First-principles data

When SiH₃Cl(ads) → SiH₂Cl(ads) + H(ads) on MoSi₂(112) (tetragonal, Si termination, O precoverage 12.1 nm⁻²) (1.24 nm² cell) is calculated with optB88-vdW//rev-vdW-DF2 (remark: the same calculation in rev-vdW-DF2 missed its lab check on clean surfaces' barriers; the surface itself rearranges; the layer has a lower arrangement that the search missed; may include a further rebuilding of the surface), the activation barrier from the adsorbed reactant is 1.40 eV and the reverse activation barrier from the separately adsorbed products is 1.46 eV.
We ran HSE06-D3(BJ)//r²SCAN+rVV10 on the etch step (*C)2SiH2 + H(g) → (*C)SiH2• + *CH (H• breaking the Si-C back bond, from the C side; once the site has reacted with 1 H2) on (0001)-oriented 4H-SiC in which every outermost silicon atom carries one hydrogen atom (0.98 nm² cell) (remark: not checked against measurements; on the hexagonally stacked one of this polytype's two terraces; other bonds change too) and found that its reaction energy (from the separated reactants to the product) is -0.08 eV.
We ran r²SCAN+rVV10//rev-vdW-DF2 on the elementary step SiFN(CH₃)₂* + * → SiN(CH₃)₂* + F* on tetragonal WSi₂(112) with Si termination (remark: the same calculation in rev-vdW-DF2 missed its lab check) and found that its activation barrier from the adsorbed reactant is 0.97 eV.
When MoOCl4 adsorbed on Si-CH₃-terminated amorphous SiO₂ (4.1 groups per nm²) (1.45 nm² cell) is calculated with r²SCAN+rVV10 (remark: not checked against measurements; one patch of a glass that a learned potential made; the slab may have a lower form), the molecular adsorption energy (negative if bound) is -0.59 eV.
When the reaction Ru(acac)2(CO)2* → Ru(CH3C(O)CHC(CH2)O)(acac)(CO)2* + H* on Ru(10-15) (acac: acetylacetonate) is calculated with RPBE//rev-vdW-DF2 (remark: this method puts whole depositions too far uphill), the reaction energy (each species adsorbed separately) is -1.42 eV.
We ran rev-vdW-DF2 on CH₃OH adsorbed on the Rh (211) facet (remark: this method missed its lab check) and found that its adsorption energy (negative if bound) is -0.82 eV and its formation energy (against CH4(g), H2O(g) and H2(g)) is 0.35 eV.
We ran rev-vdW-DF2 on an ordered monolayer of the amine C18H39N (R-NH2 → RNH2*, R = octadecyl) on clean copper (100) surface (3.94 molecules per nm², 1 per cell) (remark: this kind of calculation missed its lab check) and found that its monolayer thickness (from the uncoated surface's top atom to the molecules', not counting H) is 17.4 Å.
We ran DD-RSH-CAM on an O-for-N substitution in beta-Si₃N₄ (on the 2c site with 3 Si neighbours at a mean 1.73 Å) (remark: this method missed its lab check) and found that its highest stable charge is 1 e and its lowest stable charge is -1 e.
When an O atom (bonded to 2 In, 1 Ga and 1 Zn; 2.95 Å from the defect) at an O vacancy (charge +2; the missing O was bonded to 2 In and 2 Ga; nearest metals Ga at 2.2 Å, In at 2.3 Å, Ga at 2.3 Å, In at 2.7 Å and Zn at 3.0 Å) in am-InGaZnO₄ is calculated with r²SCAN (remark: such values missed their lab check; a learned potential made the glass; includes a lasting rearrangement of the glass), the quadrupole coupling C_Q of ¹⁷O is 1.39 MHz and the field-gradient asymmetry η is 0.71.
We ran r²SCAN-D4//ωB97X-D3(BJ) on the Cl⁻ + BClBr⁺ ion-pair channel of gas-phase BCl₂Br under electron impact (remark: not checked against measurements) and found that its thermochemical threshold energy at 0 K is 8.70 eV.
We ran DD-PBE0 on HSE06 geometries on the Mn interstitial in Si-I (charge 0, spin 3/2, about C3v symmetry, nucleus: Si with 4 Si at 2.32 to 2.38 Å and 1 Mn at 2.48 Å, 2.48 Å from the atom with the most spin) (remark: the isotropic part lacks core polarization) and found that its isotropic ²⁹Si hyperfine coupling a is 5.70 MHz and its axial ²⁹Si hyperfine coupling b (A∥ = a + 2b) is 1.41 MHz.
When a Mo atom (in F4Mo; bonded to 4 F, and to 2 Si of the surface) of reacted MoF6 (split into F4Mo (on Si and Ti) and 2 × F (on Ti)) on clean C54-TiSi₂(001) (coverage 0.64 per nm²) is calculated with r²SCAN ΔSCF on r²SCAN+rVV10 geometries (remark: its lab check passed, but had no case like this; the thin slab distorts; the surface is metastable, as it has a lower form; its calibration, in a metal, may not carry over; other products may be lower; less sure for a transition metal in a compound), the core-level Mo 3d5/2 binding energy (from the Fermi level, calibrated to one measured line) is 229.07 eV.
We ran LAK with a full core hole on r²SCAN geometries on an O atom (neighbours In at 2.08 Å (which has 4 O), In at 2.19 Å (4 O), In at 2.24 Å (5 O), In at 2.29 Å (7 O); 2.55 Å from the defect) at an O vacancy (charge 0; the missing O was bonded to 3 In; nearest metals In at 1.8 Å, In at 1.8 Å, In at 2.5 Å, In at 3.4 Å and In at 3.7 Å) in am-In₂O₃ (remark: such values missed their lab check; a learned potential made the glass) and found that its shift of the onset of the O K-edge absorption (relative to the same atom without the defect) is -0.70 eV and its shift of the centroid of the O K-edge absorption (relative to the same atom without the defect) is -0.17 eV.
When a C atom (bonded to 3 H and C) of intact adsorbed butanal on Mo(110), with half a layer of O in threefold hollows (2×1) (coverage 0.89 per nm²) is calculated with RPBE ΔSCF on r²SCAN+rVV10 geometries (remark: its lab check passed, but had no case like this; the hole is probably overscreened in this small cell), the core-level C 1s binding energy (from the Fermi level, calibrated to one measured line) is 284.86 eV.
When HCl on a-HfO₂ with 6.7 F per nm² (coverage 0.84 per nm², intact) is calculated with HSE06-D3//r²SCAN+rVV10 (remark: not checked against measurements; one small patch, and a learned potential made the glass; the surface is metastable, as it has a lower form; at best metastable, as a reacted form is lower in r2SCAN+rVV10), the adsorption energy (negative if bound) is -0.56 eV.
We ran LAK + Boltzmann transport with a constant relaxation time on MgGa₂ [Pbam, orthorhombic] (r2SCAN structure, axes c < a < b) (remark: the same calculation in r2SCAN missed its lab check on Hall coefficients for a constant mean free path; so anisotropic that a polycrystal's value can lie far from the mean) and found that its ordinary weak-field Hall coefficient at 295 K (negative if electron-like) (field along a) is 1.42 ×10⁻¹⁰ m³/C, its ordinary weak-field Hall coefficient at 295 K (negative if electron-like) (field along b) is -0.005 ×10⁻¹⁰ m³/C, its ordinary weak-field Hall coefficient at 295 K (negative if electron-like) (field along c) is 8.09 ×10⁻¹⁰ m³/C and its ordinary weak-field Hall coefficient at 295 K (negative if electron-like) (averaged over directions) is 3.17 ×10⁻¹⁰ m³/C.